DFT results

Pt5CoFe2 in P4/mmm
functional: r2SCAN+rVV10
electronic density of states near the Fermi level (within about 0.2 eV): 0.456 states/eV per atom
spin polarisation of the electronic states near the Fermi level: -14.74 %
maximum site-projected spin moment: 3.401 Bohr magnetons

GePb4C in Cm
functional: DFT-PBE
electronic density of states near the Fermi level (within about 0.2 eV): 0.344 states/eV per atom

Li6NBi in P-6m2, on the lattice of Li6NSb
functional: SCAN
electronic density of states near the Fermi level (within about 0.2 eV): 0.039 states/eV per atom

CoSiH3 in Cmcm, at 4 GPa
functional: DFT (LDA)
electronic density of states near the Fermi level (within about 0.2 eV): 0.104 states/eV per atom

SnSeTe in P63mc
functional: r2SCAN+rVV10
electronic density of states near the Fermi level (within about 0.2 eV): 0.513 states/eV per atom

nickel monogermanide (NiGe) in Pm-3m
functional: DFT-PBE
electronic density of states near the Fermi level (within about 0.2 eV): 0.525 states/eV per atom
average vF: 6.337 10⁵ m/s
VRH shear modulus G: 12.12 GPa
E_Hill: 35.32 GPa
single-crystal elastic constant C11: 159.6 GPa
single-crystal elastic constant C12: 124.6 GPa

TiZr2C3 in P-3m1
functional: PW91
electronic density of states near the Fermi level (within about 0.2 eV): 0.153 states/eV per atom

Mo2O3S3 in C2/m, at 2.5 GPa
functional: DFT-PBEsol
electronic density of states near the Fermi level (within about 0.2 eV): 0.331 states/eV per atom

Pd6Ge2Si in P-62m, +3.6% biaxial strain in the (0001) plane
functional: LAK
electronic density of states near the Fermi level (within about 0.2 eV): 0.249 states/eV per atom

CdCo2O3 in P3m1
functional: revPBE
remark: not the ground state; doubtful
electronic density of states near the Fermi level (within about 0.2 eV): 0.591 states/eV per atom
spin polarisation of the electronic states near the Fermi level: -82.27 %

CuAgCo in Imm2
functional: DFT-PBEsol
electronic density of states near the Fermi level (within about 0.2 eV): 1.378 states/eV per atom
average vF: 2.253 10⁵ m/s
spin polarisation of the electronic states near the Fermi level: -75.96 %
maximum site-projected spin moment: 1.578 Bohr magnetons

NbO2, sheet
functional: DFT-PBE
electronic density of states near the Fermi level (within about 0.2 eV): 0.773 states/eV per atom